DFT results

formula	case	method	remark	Gibbs free energy of TS6 (Ge-O bond cleavage) relative to the separated reactants at 25 °C [kJ mol⁻¹]
oxalic acid cleavage of the Ge-O bond in Ge(OH)₃-OGe(OH)₃, a cluster model of GeO₂, in aqueous solution	associative attack at 1 molar etchant, with 3 more water molecules included explicitly	r2SCAN-D4/SMD//B3LYP-D4	this method missed its lab check; the vibrations don't confirm a saddle	20.7